Computed values

formula	symmetry	functional	average volume per atom [Å^3/atom]
YTi2Ir2	I4/mmm	r2SCAN+rVV10	19.0